DFT results

Calculations on tetragonal Rh₂LaB₂ (I4/mmm) with r²SCAN yield a mean Bader charge (La) of 1.63 e, a mean Bader charge (Rh) of -0.51 e and a mean Bader charge (B) of -0.30 e.

With r²SCAN, we obtain for hexagonal Sc₆Sb₂P (P6̄2m) an electrons per atom (filled shells, Sc 3d) of 2.0, a band centre from the Fermi level (filled shells, Sc 3d) of -1.54 eV, an electrons per atom (filled shells, Sb 5s) of 1.5, a band centre from the Fermi level (filled shells, Sb 5s) of -10.05 eV, an electrons per atom (filled shells, Sb 5p) of 4.0 and a band centre from the Fermi level (filled shells, Sb 5p) of -3.33 eV.

Calculations on SrCr2O7 (P42/nmc) with r²SCAN yield a field gradient Vzz (Sr) of 6.04 ×10²¹ V/m², a field gradient's asymmetry (Sr) of 0.13, a quadrupole coupling size (Sr) of 44.5 MHz and a highest NQR line (Sr) of 7.41 MHz.

With r²SCAN, we obtain for La2Pd3CuSb4 (P-4m2) an interband ε2 (0.5 eV) of 68, an interband ε2 (0.75 eV) of 37, an interband ε2 (1 eV) of 21, an interband ε2 (1.25 eV) of 15, an interband ε2 (1.5 eV) of 15 and an interband ε2 (2 eV) of 18.

Calculations on orthorhombic MgCu₂Se₂ (Pnnm) with r²SCAN yield a mean Bader charge (Cu) of 0.27 e, a mean Bader charge (Mg) of 1.68 e and a mean Bader charge (Se) of -1.11 e.

With r²SCAN, we obtain for trigonal In₄Fr₂O₇ (P3̄1m) an electrons per atom (filled shells, In 5s) of 0.6, a band centre from the valence band top (filled shells, In 5s) of -4.20 eV, an electrons per atom (filled shells, In 5p) of 0.8, a band centre from the valence band top (filled shells, In 5p) of -2.46 eV, an electrons per atom (filled shells, O 2p) of 5.0 and a band centre from the valence band top (filled shells, O 2p) of -1.40 eV.

Calculations on Ca2AgZn4Si3 (P-4m2) with r²SCAN yield a volume of 18.2 Å³/atom.

Calculations on Ba2PoO5 (C2/c) with r²SCAN yield an electron mass (at 18° from the normal to the ab plane) of 0.55 m_e, an electron mass (at 18° from a) of 0.72 m_e and an electron mass (along b) of 0.88 m_e.